Within r2SCAN+rVV10, Ruddlesden-Popper Ba4Hf3O10 ((001) film at -2% biaxial strain, space group Cmce) (remark: not checked against measurements) is found to have a mean bond length of Ba of 2.872 Å, a shortest bond of Ba of 2.671 Å, an effective coordination number of Ba of 10.2, a largest displacement of Ba from its ideal site of 0.07 Å, a mean bond length of Hf of 2.063 Å and a shortest bond of Hf of 2.042 Å. Within r2SCAN+rVV10, perovskite BaTiO3 with 2 Na for Ba and 1 O vacancy in 8 formula units (lowest arrangement found, stress-free, space group Pm) (remark: not checked against measurements) is found to have a mean bond length of Ba of 2.812 Å, a shortest bond of Ba of 2.712 Å, an effective coordination number of Ba of 11.3, a largest displacement of Ba from its ideal site of 0.18 Å, a mean bond length of Na of 2.719 Å and a shortest bond of Na of 2.563 Å.